Calculated properties

Compound  Symmetry  Functional  ΔE_f [eV per atom]  lab value
KNbMoO6  Pmn2_1, #31  DFT (r2SCAN)  -2.45  -
Na2S  P6_3/mmc, #194  r2SCAN+rVV10  -1.19  Na2S (cubic, Fm-3m): formation enthalpy = -372 kJ/mol, or -1.29 eV/atom (298 K)